When vanadium on the Ti site in O4SnTi (Cmmm, #65) is calculated with r²SCAN, against HSE06's band edges, the donor ionization energy ΔED from the conduction band edge is 1.55 eV, the depth of the deepest V level is 1.55 eV and the acceptor transition level relative to the valence band maximum is 2.64 eV.

When F48Hf7Sn8Ti (Fm-3m, #225) (element: F) is calculated with GIPAW in r²SCAN-L, on the structure from r²SCAN0, the mean δ_iso(¹⁹F) is -11 ppm and the largest span Ω of the ¹⁹F magnetic shielding tensor is 508 ppm.

We ran DFT-r2SCAN on CuInY (P-62m, #189) and found that its ΔEf is -0.5 eV atom⁻¹.

When LaHg3 (P63/mmc) is calculated with DFT-r2SCAN, the D_calc is 11.85 g/cc, the E_hull (compound itself excluded from the hull) is -23 meV per atom, the cohesion energy is 1.84 eV atom⁻¹ and the DOS at EF is 0.65 per eV per atom. Experiment gives it a density of 12.3 g/cm³ (Ni3Sn type, hexagonal, X-ray density, calculated from measured cell).

When γ-CuI (F-43m) is calculated with DFT-HSE06, the calculated minimum direct band gap is 2.67 eV and the calculated band gap with SOC is 2.44 eV. In the lab, CuI (F-43m) shows a band gap of 3.12 eV (zincblende, direct, T up to about 10 K) and a band gap of 2.95 eV (sphalerite, 298 K, direct).

When orthorhombic ZnSiN2 (Pna21) is calculated with DFT-HSE06, the calculated minimum direct band gap is 5.16 eV.

When the pseudowollastonite-type strontium metagermanate (100) surface is calculated with DFT-r2SCAN, the surface formation energy is 0.8 J m⁻².

When GaO2Rb (Pbca, #61) is calculated with DFT-HSE06, the calculated band gap is 4.9 eV.

When F6Ga2Mn (Pnma, #62) is calculated with DFT-r2SCAN, the volume per atom is 14 Å³ per atom.

When CdGaSSb (Pca2_1, #29) is calculated with DFT-HSE06, the calculated band gap is 1.4 eV.

When the CaNb2O4 (010) surface (Pbcm, #57) is calculated with DFT-r2SCAN, the electron affinity χ from a semilocal functional is 0.44 eV and the ionization potential (semilocal DFT) is 1.96 eV.

When CaNi27Si26 (Pm-3m, #221) is calculated with DFT-r2SCAN, the D_calc is 6.46 g/cc, the cohesion energy is 4.84 eV atom⁻¹ and the DOS at EF is 0.239 per eV per atom.